The recoil ejection of HfCl2 from the surface of a-HfO2 carrying 6.7 OH nm⁻², 3.3 nm⁻² of which were then replaced by Cl (kick along the outward normal to the group HfCl2 as a whole with ligands that it shared with its neighbours, which has 5 Hf-O and 2 Cl-Hf bonds to the surface and whose Hf lies 3.39 Å below the highest atom, 1.19 nm² cell at 0 K) was studied in r²SCAN (remark: a learned potential made the glass), where its mean Bader charge of the O bonded to it (before the kick) equals -1.32 e.
The recoil ejection of GaCl from the surface of rearranged form of bare β-Ga2O3(010), then modified (O replaced by 2 Cl: 0.7 per nm²) (kick along the outward normal to the group GaCl as a whole with ligands that it shared with its neighbours, which has 3 Ga-O and 1 Cl-Ga bonds to the surface and whose Ga lies 0.93 Å below the highest atom, 1.37 nm² cell at 0 K) was studied in r²SCAN, where its mean Bader charge of the O bonded to it (before the kick) equals -1.23 e.